First-principles data

crystal; space group; system; functional; formation energy [eV]
La2AgSi3; P-6m2; neutral La vacancy, 24-atom cell, from the pure elements; DFT (LDA); 4.7
alpha-PbO2-type MnF2; -; neutral Mn vacancy defect (VMn), fluorine-rich, 24 atoms/cell; DFT-HSE06; -3.6